Calculated properties

Crystal & Space group & Method & Distance to the next valence band of its spin [eV] \\
\hline
beta-NiB$_4$O$_7$ & - & r2SCAN+U & 0.05 \\
Ra₂ZnIrO₆ & Fm3̄m & DFT (r2SCAN) & 0.00 \\